Calculated properties

bond scission of adsorbed Al(CH3)Br2 that gives Al(CH3)Br* and Br* on molybdenum (111) by rev-vdW-DF2 → TS Al···Br distance (bond cleavage) 3.77 Å, rigid-slab imaginary frequency at the first-order saddle point, given as a positive number 43 cm⁻¹, q_Bader(ads) at the TS -0.52 e, ΔZPE‡ (forward) 0.00 eV
the reaction AlBrCl* → AlCl* + Br* on Al-terminated γ-TiAl(110) by rev-vdW-DF2 → TS Al···Br distance (bond cleavage) 3.27 Å, rigid-slab imaginary frequency at the first-order saddle point, given as a positive number 45 cm⁻¹, q_Bader(ads) at the TS -1.01 e, ΔZPE‡ (forward) -0.01 eV